bixbyite In2O3 in Ia-3, interstitial H next to interstitial O, charge +1, C1 symmetry, local vibrational mode: the 3rd highest of 4, a bend or wag of H across its bond to O
functional: r²SCAN
harmonic wavenumber ν̃: 1016 cm^-1
harmonic wavenumber for a supercell of 80 lattice sites with single-k-point sampling: 1011 cm^-1
harmonic LVM frequency ω after D-for-H substitution at the defect: 741 cm^-1

elemental silicon (Si), As_Si–O_i, charge +1, Cs symmetry, local vibrational mode: the highest of 2, an asymmetric Si-O-Si stretch
functional: PBEsol at r2SCAN's lattice
harmonic wavenumber for a supercell of 64 lattice sites with single-k-point sampling: 1072 cm^-1

wurtzite ZnO in P63mc, interstitial H next to interstitial H, charge 0, C3v symmetry, local vibrational mode: the 2nd highest of 3, mainly a rattling of the whole H2 molecule, 2-fold degenerate
functional: RPBE at r2SCAN's lattice
harmonic wavenumber ν̃: 931 cm^-1

SiO2(101) (α-cristobalite, 4.9 NH2/nm²), band of the symmetric N-H stretch of weakly hydrogen-bonded NH2 bonded to Si (one mode per cell) at the reacting site before the step N-H* + SiMe3(NMe2) → N-SiMe3* + HNMe2, computational cell 1.6 nm² in area
functional: PBEsol
remark: such values missed their lab check in r2SCAN+rVV10; one of several forms of this termination
band position (harmonic approximation): 3281 cm^-1